Simulation summary

We ran r2SCAN+rVV10 on a free-standing (001) film of 6 cation layers cut from polar orthorhombic (Pca21) HfO2 (polar axis c, 1×2 cell, with 3 × (F⁻ added on the positive face and O replaced by F on the negative face) per 52 Å² cell) (remark: not checked against measurements; it may have no barrier to the lower form; only metastable) and found that its ΔE_vac (P+ surface minus P− surface) is -0.14 eV.